DFT results

Hf2SrPbO6 (P4/mmm, no. 123), on the lattice of BaSrHf2O6 by HSE06@PBE => calculated E_gap 4.61 eV
spinel CoNi2S4 (Fd-3m), at 4 GPa by PBEsol => cell parameter a 9.160 Å, density 5.264 g/cm³, average distance from each atom to its closest neighbor 2.125 Å, shortest Co nearest-neighbour distance 2.080 Å, longest Co–neighbour distance in the first coordination sphere 2.080 Å, (V − V_0)/V_0 -2.590 %; vs expt.: CoNi2S4 (spinel, Fd-3m) at ambient pressure: a = 9.418 Å